Calculated properties

compound  space group  method  remark  enthalpy of formation [eV per atom]
BeHg3O4  I-42m  AM05  doubtful: it includes the strain energy of another functional's geometry  -0.72